HSE06 run on Ru5Co3 (P3m1) (remark: doubtful: it includes the strain energy of another functional's geometry) finished: energy of formation = 0.13 eV per atom
optB88-vdW run on K2CdSnS4 (I-42m) (remark: doubtful: it includes the strain energy of another functional's geometry) finished: energy of formation = -1.01 eV per atom
r2SCAN+SOC run on La2SbTe3 (P4/nmm) (remark: doubtful: it includes the strain energy of another functional's geometry) finished: energy of formation = -1.55 eV per atom
PBEsol run on Ti3Mo2 (R-3m) finished: energy of formation = -0.12 eV per atom
PBEsol run on SrMgPdAg (R3m) finished: energy of formation = -0.41 eV per atom
PET-OMAD-S (machine-learned potential) run on ordered MgAl1.5Ga0.5S2Se2 (P1) finished: energy of formation = -1.01 eV per atom
rev-vdW-DF2 run on MgPd6Ga8 (R-3) (remark: doubtful: it includes the strain energy of another functional's geometry) finished: energy of formation = -0.52 eV per atom
LDA run on Mg2NiAg (P4/mmm) (remark: doubtful: it includes the strain energy of another functional's geometry) finished: energy of formation = -0.19 eV per atom
MACE-MPA-0 (machine-learned potential) run on ordered Al0.5In0.5B2NSb2 (Cm) finished: energy of formation = 0.10 eV per atom
PBEsol run on Nb4SiBi2 (I4/mcm) finished: energy of formation = -0.31 eV per atom
r²SCAN run on In4AsPSb2 (I-4) finished: energy of formation = -0.30 eV per atom
MACE-MPA-0 (machine-learned potential) run on chalcopyrite AgGaSe2 finished: energy of formation = -0.47 eV per atom [expt.: formation enthalpy = -0.6203 eV/atom (298 K, EMF)]
BEEF-vdW run on Sc7Sn2Te2 (Imm2) (remark: doubtful: it includes the strain energy of another functional's geometry) finished: energy of formation = -0.67 eV per atom
r²SCAN run on CdZn2O3 (Cmc21) (remark: doubtful: it includes the strain energy of another functional's geometry) finished: energy of formation = -1.48 eV per atom
r²SCAN run on Y6Cu6TeSe2 (P-62m) finished: energy of formation = -0.89 eV per atom
SevenNet-l3i5 (machine-learned potential) run on CdZn5Se4Te2 (P31m) finished: energy of formation = -0.61 eV per atom
PBEsol run on ordered MoSi1.5Ge0.5 (Amm2) finished: energy of formation = -0.49 eV per atom
HSE06 run on HfV2MoO10 (Pmn2_1) finished: energy of formation = -2.53 eV per atom
r²SCAN run on TiMo7N8 (P-6m2) finished: energy of formation = -0.65 eV per atom
SCAN run on CaAs2 (P2_1/m) (remark: doubtful: it includes the strain energy of another functional's geometry) finished: energy of formation = -0.84 eV per atom
r2SCAN+rVV10 run on YAl (Pm-3m) finished: energy of formation = -0.46 eV per atom
PBEsol run on Al4InGaN2As4 (Cm) finished: energy of formation = -0.27 eV per atom
vdW-DF3-opt2 run on Ti8Al (I4/mmm) (remark: doubtful: it includes the strain energy of another functional's geometry) finished: energy of formation = -0.09 eV per atom
TM run on SrCa2Pd2 (P4/mbm) (remark: doubtful: it includes the strain energy of another functional's geometry) finished: energy of formation = -0.39 eV per atom